{"compound": "a-InGaZnO4 (low density, 5.24 g/cc)", "system": "In atom (neighbours O at 2.09, 2.12, 2.13, 2.16 and 2.26 Å; nearest metal In at 3.16 Å; 4.21 Å from the defect) at an O vacancy (charge +1; the missing O was bonded to 2 Ga and 1 Zn; nearest metals Ga at 1.8 Å, Ga at 1.8 Å, Zn at 2.2 Å, Ga at 3.2 Å and In at 3.4 Å)", "method": "LAK on r²SCAN geometries", "remark": "not checked against measurements; a learned potential made the glass; the isotropic part lacks core polarization; this form is never the stable one in HSE06", "isotropic ¹¹⁵In hyperfine coupling [MHz]": 90.0, "principal ¹¹⁵In hyperfine value (smallest in size) [MHz]": 86.0, "principal ¹¹⁵In hyperfine value (middle in size) [MHz]": 86.0, "principal ¹¹⁵In hyperfine value (largest in size) [MHz]": 98.0}